Simulation summary

When CsScS2 (R3m) is calculated with PBEsol, the elastic constant C<sub>33</sub> is 114.6 GPa, the elastic constant C<sub>44</sub> is 24.95 GPa, the Voigt-Reuss-Hill Poisson ratio ν<sub>VRH</sub> is 0.259, the longitudinal sound velocity v<sub>l</sub> (polycrystalline) is 4.697 km s⁻¹, the aggregate shear-wave velocity V<sub>S</sub> is 2.679 km s⁻¹ and the elastic-constant Debye temperature T<sub>D</sub> is 303.4 K. We ran PBEsol on Mo5B2As (I4/mcm) and found that its elastic constant C<sub>33</sub> is 340.6 GPa, its elastic constant C<sub>44</sub> is 143.4 GPa, its ω<sub>max</sub>(Γ) of the simulation cell is 591.2 cm-1, its Voigt-Reuss-Hill Poisson ratio ν<sub>VRH</sub> is 0.319, its longitudinal sound velocity v<sub>l</sub> (polycrystalline) is 6.759 km s⁻¹ and its aggregate shear-wave velocity V<sub>S</sub> is 3.487 km s⁻¹. When CoTi<sub>2</sub>Ge<sub>2</sub> (P4/mbm) is calculated with PBEsol, the elastic constant C<sub>33</sub> is 250.1 GPa, the elastic constant C<sub>44</sub> is 115.0 GPa, the Voigt-Reuss-Hill Poisson ratio ν<sub>VRH</sub> is 0.245, the longitudinal sound velocity v<sub>l</sub> (polycrystalline) is 6.554 km s⁻¹, the aggregate shear-wave velocity V<sub>S</sub> is 3.809 km s⁻¹ and the elastic-constant Debye temperature T<sub>D</sub> is 517.8 K. When K<sub>3</sub>Ag<sub>3</sub>Sb<sub>2</sub> (R-3m) is calculated with PBEsol, the elastic constant C<sub>33</sub> is 41.17 GPa, the elastic constant C<sub>44</sub> is 11.95 GPa, the Voigt-Reuss-Hill Poisson ratio ν<sub>VRH</sub> is 0.286, the longitudinal sound velocity v<sub>l</sub> (polycrystalline) is 2.792 km s⁻¹, the aggregate shear-wave velocity V<sub>S</sub> is 1.528 km s⁻¹ and the elastic-constant Debye temperature T<sub>D</sub> is 163.5 K. When V<sub>4</sub>SnC<sub>2</sub>Se (P-6m2) is calculated with PBEsol, the elastic constant C<sub>33</sub> is 295.9 GPa, the elastic constant C<sub>44</sub> is 104.0 GPa, the Voigt-Reuss-Hill Poisson ratio ν<sub>VRH</sub> is 0.272, the longitudinal sound velocity v<sub>l</sub> (polycrystalline) is 6.532 km s⁻¹, the aggregate shear-wave velocity V<sub>S</sub> is 3.655 km s⁻¹ and the elastic-constant Debye temperature T<sub>D</sub> is 522.1 K. We ran PBEsol on K<sub>8</sub>Na<sub>3</sub>Tl<sub>13</sub> (R-3m) and found that its elastic constant C<sub>33</sub> is 30.35 GPa, its elastic constant C<sub>44</sub> is 9.95 GPa and its Voigt-Reuss-Hill Poisson ratio ν<sub>VRH</sub> is 0.259. When SrPdZnGa2 (I-4m2) is calculated with PBEsol, the elastic constant C<sub>33</sub> is 93.28 GPa, the elastic constant C<sub>44</sub> is 17.51 GPa, the Voigt-Reuss-Hill Poisson ratio ν<sub>VRH</sub> is 0.372, the longitudinal sound velocity v<sub>l</sub> (polycrystalline) is 3.781 km s⁻¹, the aggregate shear-wave velocity V<sub>S</sub> is 1.705 km s⁻¹ and the elastic-constant Debye temperature T<sub>D</sub> is 212.0 K. When CsCrTe<sub>2</sub> (R-3m) is calculated with PBEsol, the elastic constant C<sub>33</sub> is 65.21 GPa, the elastic constant C<sub>44</sub> is 22.90 GPa, the highest spin moment of any atom is 3.165 μ_B, the Voigt-Reuss-Hill Poisson ratio ν<sub>VRH</sub> is 0.257, the longitudinal sound velocity v<sub>l</sub> (polycrystalline) is 3.314 km s⁻¹ and the aggregate shear-wave velocity V<sub>S</sub> is 1.895 km s⁻¹. When Tl2SeBr6 (I4/m) is calculated with PBEsol, the elastic constant C<sub>33</sub> is 26.27 GPa, the elastic constant C<sub>44</sub> is 3.79 GPa, the Voigt-Reuss-Hill Poisson ratio ν<sub>VRH</sub> is 0.378, the longitudinal sound velocity v<sub>l</sub> (polycrystalline) is 2.059 km s⁻¹, the aggregate shear-wave velocity V<sub>S</sub> is 0.912 km s⁻¹ and the elastic-constant Debye temperature T<sub>D</sub> is 98.82 K. When Sr<sub>5</sub>Ca (P-62m) is calculated with r²SCAN, the elastic constant C<sub>33</sub> is 31.66 GPa, the elastic constant C<sub>44</sub> is 5.87 GPa, the Voigt-Reuss-Hill Poisson ratio ν<sub>VRH</sub> is 0.273, the longitudinal sound velocity v<sub>l</sub> (polycrystalline) is 2.996 km s⁻¹, the aggregate shear-wave velocity V<sub>S</sub> is 1.673 km s⁻¹ and the elastic-constant Debye temperature T<sub>D</sub> is 146.3 K. When Cu2SnCl6 (R-3) is calculated with rVV10, the elastic constant C<sub>33</sub> is 30.19 GPa, the elastic constant C<sub>44</sub> is 5.05 GPa and the Voigt-Reuss-Hill Poisson ratio ν<sub>VRH</sub> is 0.305. When Mg<sub>3</sub>RhPt<sub>2</sub> (P-3m1) is calculated with PBEsol, the elastic constant C<sub>33</sub> is 253.5 GPa, the elastic constant C<sub>44</sub> is 58.06 GPa, the Voigt-Reuss-Hill Poisson ratio ν<sub>VRH</sub> is 0.290, the longitudinal sound velocity v<sub>l</sub> (polycrystalline) is 4.604 km s⁻¹, the aggregate shear-wave velocity V<sub>S</sub> is 2.504 km s⁻¹ and the elastic-constant Debye temperature T<sub>D</sub> is 337.4 K. We ran SOGGA on Cs2NiCl5 (I4mm) and found that its elastic constant C<sub>33</sub> is 18.71 GPa, its elastic constant C<sub>44</sub> is 7.66 GPa, its highest spin moment of any atom is 0.638 μ_B, its Voigt-Reuss-Hill Poisson ratio ν<sub>VRH</sub> is 0.274, its longitudinal sound velocity v<sub>l</sub> (polycrystalline) is 2.414 km s⁻¹ and its aggregate shear-wave velocity V<sub>S</sub> is 1.348 km s⁻¹. We ran PBEsol on Sc<sub>4</sub>AgIn<sub>2</sub>Ga (R-3m) and found that its elastic constant C<sub>33</sub> is 160.4 GPa, its elastic constant C<sub>44</sub> is 24.98 GPa, its Voigt-Reuss-Hill Poisson ratio ν<sub>VRH</sub> is 0.345, its longitudinal sound velocity v<sub>l</sub> (polycrystalline) is 4.451 km s⁻¹, its aggregate shear-wave velocity V<sub>S</sub> is 2.164 km s⁻¹ and its elastic-constant Debye temperature T<sub>D</sub> is 265.3 K. We ran PBEsol on BaMg<sub>3</sub>La<sub>2</sub> (P4/mmm) and found that its elastic constant C<sub>33</sub> is 39.43 GPa, its elastic constant C<sub>44</sub> is 29.31 GPa, its Voigt-Reuss-Hill Poisson ratio ν<sub>VRH</sub> is 0.243, its longitudinal sound velocity v<sub>l</sub> (polycrystalline) is 3.531 km s⁻¹, its aggregate shear-wave velocity V<sub>S</sub> is 2.058 km s⁻¹ and its elastic-constant Debye temperature T<sub>D</sub> is 212.7 K. We ran PBEsol on Sc<sub>5</sub>Ru<sub>4</sub>In (P4/mmm) and found that its elastic constant C<sub>33</sub> is 153.3 GPa, its elastic constant C<sub>44</sub> is 51.35 GPa, its Voigt-Reuss-Hill Poisson ratio ν<sub>VRH</sub> is 0.307, its longitudinal sound velocity v<sub>l</sub> (polycrystalline) is 5.202 km s⁻¹, its aggregate shear-wave velocity V<sub>S</sub> is 2.743 km s⁻¹ and its elastic-constant Debye temperature T<sub>D</sub> is 354.5 K. We ran PBEsol on Sc<sub>3</sub>Zn<sub>2</sub>Ga (P-3m1) and found that its elastic constant C<sub>33</sub> is 189.6 GPa, its elastic constant C<sub>44</sub> is 41.50 GPa, its Voigt-Reuss-Hill Poisson ratio ν<sub>VRH</sub> is 0.262, its longitudinal sound velocity v<sub>l</sub> (polycrystalline) is 5.391 km s⁻¹, its aggregate shear-wave velocity V<sub>S</sub> is 3.060 km s⁻¹ and its elastic-constant Debye temperature T<sub>D</sub> is 386.4 K. We ran PBEsol on MgPd<sub>5</sub>Al<sub>4</sub> (P4/mmm) and found that its elastic constant C<sub>33</sub> is 170.3 GPa, its elastic constant C<sub>44</sub> is 85.46 GPa, its Voigt-Reuss-Hill Poisson ratio ν<sub>VRH</sub> is 0.350, its longitudinal sound velocity v<sub>l</sub> (polycrystalline) is 5.257 km s⁻¹, its aggregate shear-wave velocity V<sub>S</sub> is 2.526 km s⁻¹ and its elastic-constant Debye temperature T<sub>D</sub> is 347.4 K. When V5Ga2Si (I4/mcm) is calculated with PBEsol, the elastic constant C<sub>33</sub> is 276.9 GPa, the elastic constant C<sub>44</sub> is 88.39 GPa and the Voigt-Reuss-Hill Poisson ratio ν<sub>VRH</sub> is 0.276. We ran PBEsol on ordered Ta<sub>1.5</sub>Nb<sub>0.5</sub>Mo (P4/mmm) and found that its elastic constant C<sub>33</sub> is 331.4 GPa, its elastic constant C<sub>44</sub> is 56.35 GPa, its Voigt-Reuss-Hill Poisson ratio ν<sub>VRH</sub> is 0.363, its longitudinal sound velocity v<sub>l</sub> (polycrystalline) is 4.806 km s⁻¹, its aggregate shear-wave velocity V<sub>S</sub> is 2.227 km s⁻¹ and its elastic-constant Debye temperature T<sub>D</sub> is 292.0 K. We ran PBEsol on Ba<sub>2</sub>CuZn (P6<sub>3</sub>/mmc) and found that its elastic constant C<sub>33</sub> is 17.78 GPa, its elastic constant C<sub>44</sub> is 4.73 GPa, its Voigt-Reuss-Hill Poisson ratio ν<sub>VRH</sub> is 0.321, its longitudinal sound velocity v<sub>l</sub> (polycrystalline) is 2.290 km s⁻¹, its aggregate shear-wave velocity V<sub>S</sub> is 1.176 km s⁻¹ and its elastic-constant Debye temperature T<sub>D</sub> is 119.5 K. We ran PBEsol on IrAlF<sub>6</sub> (R-3) and found that its elastic constant C<sub>33</sub> is 109.1 GPa, its elastic constant C<sub>44</sub> is 73.41 GPa, its Voigt-Reuss-Hill Poisson ratio ν<sub>VRH</sub> is 0.167, its longitudinal sound velocity v<sub>l</sub> (polycrystalline) is 4.090 km s⁻¹, its aggregate shear-wave velocity V<sub>S</sub> is 2.587 km s⁻¹ and its elastic-constant Debye temperature T<sub>D</sub> is 376.1 K. We ran PBEsol on CdBiSb (P3m1) and found that its elastic constant C<sub>33</sub> is 57.27 GPa, its elastic constant C<sub>44</sub> is 30.47 GPa, its Voigt-Reuss-Hill Poisson ratio ν<sub>VRH</sub> is 0.328, its longitudinal sound velocity v<sub>l</sub> (polycrystalline) is 2.872 km s⁻¹, its aggregate shear-wave velocity V<sub>S</sub> is 1.454 km s⁻¹ and its elastic-constant Debye temperature T<sub>D</sub> is 158.7 K. When YZrGe (P4/nmm) is calculated with PBEsol, the elastic constant C<sub>33</sub> is 183.9 GPa, the elastic constant C<sub>44</sub> is 49.22 GPa, the Voigt-Reuss-Hill Poisson ratio ν<sub>VRH</sub> is 0.284, the longitudinal sound velocity v<sub>l</sub> (polycrystalline) is 4.869 km s⁻¹, the aggregate shear-wave velocity V<sub>S</sub> is 2.673 km s⁻¹ and the elastic-constant Debye temperature T<sub>D</sub> is 314.8 K. We ran r²SCAN on Ti<sub>3</sub>MnPd<sub>4</sub> (P4/mmm) and found that its elastic constant C<sub>33</sub> is 204.5 GPa, its elastic constant C<sub>44</sub> is 68.54 GPa, its Voigt-Reuss-Hill Poisson ratio ν<sub>VRH</sub> is 0.363, its longitudinal sound velocity v<sub>l</sub> (polycrystalline) is 5.279 km s⁻¹, its aggregate shear-wave velocity V<sub>S</sub> is 2.447 km s⁻¹ and its elastic-constant Debye temperature T<sub>D</sub> is 334.8 K. We ran PBEsol on CaAgF<sub>3</sub> (R3c) and found that its elastic constant C<sub>33</sub> is 56.09 GPa, its elastic constant C<sub>44</sub> is 20.83 GPa, its Voigt-Reuss-Hill Poisson ratio ν<sub>VRH</sub> is 0.377, its longitudinal sound velocity v<sub>l</sub> (polycrystalline) is 4.338 km s⁻¹, its aggregate shear-wave velocity V<sub>S</sub> is 1.929 km s⁻¹ and its elastic-constant Debye temperature T<sub>D</sub> is 260.6 K. When Ir<sub>3</sub>ZnGa<sub>2</sub> (P4/mmm) is calculated with PBEsol, the elastic constant C<sub>33</sub> is 364.6 GPa, the elastic constant C<sub>44</sub> is 106.2 GPa, the Voigt-Reuss-Hill Poisson ratio ν<sub>VRH</sub> is 0.317, the longitudinal sound velocity v<sub>l</sub> (polycrystalline) is 4.885 km s⁻¹, the aggregate shear-wave velocity V<sub>S</sub> is 2.526 km s⁻¹ and the elastic-constant Debye temperature T<sub>D</sub> is 352.9 K. When LaPd<sub>4</sub>Al<sub>2</sub> (I4/mmm) is calculated with PBEsol, the elastic constant C<sub>33</sub> is 225.3 GPa, the elastic constant C<sub>44</sub> is 33.34 GPa, the ω<sub>max</sub>(Γ) of the simulation cell is 379.7 cm-1, the Voigt-Reuss-Hill Poisson ratio ν<sub>VRH</sub> is 0.380, the longitudinal sound velocity v<sub>l</sub> (polycrystalline) is 4.615 km s⁻¹ and the aggregate shear-wave velocity V<sub>S</sub> is 2.029 km s⁻¹. When Ba<sub>2</sub>TiSe<sub>4</sub> (I4/mmm) is calculated with PBEsol, the elastic constant C<sub>33</sub> is 98.83 GPa, the elastic constant C<sub>44</sub> is 18.30 GPa, the Voigt-Reuss-Hill Poisson ratio ν<sub>VRH</sub> is 0.300, the longitudinal sound velocity v<sub>l</sub> (polycrystalline) is 4.003 km s⁻¹, the aggregate shear-wave velocity V<sub>S</sub> is 2.139 km s⁻¹ and the elastic-constant Debye temperature T<sub>D</sub> is 234.7 K. We ran PBEsol on Sc<sub>2</sub>RhGa<sub>3</sub> (P6<sub>3</sub>/mmc) and found that its elastic constant C<sub>33</sub> is 253.7 GPa, its elastic constant C<sub>44</sub> is 97.40 GPa, its Voigt-Reuss-Hill Poisson ratio ν<sub>VRH</sub> is 0.232, its longitudinal sound velocity v<sub>l</sub> (polycrystalline) is 5.801 km s⁻¹, its aggregate shear-wave velocity V<sub>S</sub> is 3.427 km s⁻¹ and its elastic-constant Debye temperature T<sub>D</sub> is 445.5 K. When Ti5IrGa2 (I4/mmm) is calculated with PBEsol, the elastic constant C<sub>33</sub> is 185.1 GPa, the elastic constant C<sub>44</sub> is 93.37 GPa, the Voigt-Reuss-Hill Poisson ratio ν<sub>VRH</sub> is 0.304, the longitudinal sound velocity v<sub>l</sub> (polycrystalline) is 5.585 km s⁻¹, the aggregate shear-wave velocity V<sub>S</sub> is 2.962 km s⁻¹ and the elastic-constant Debye temperature T<sub>D</sub> is 398.5 K. We ran PBEsol on Y<sub>5</sub>Ir<sub>2</sub>Sb (I4/mcm) and found that its elastic constant C<sub>33</sub> is 75.75 GPa, its elastic constant C<sub>44</sub> is 34.32 GPa and its Voigt-Reuss-Hill Poisson ratio ν<sub>VRH</sub> is 0.340.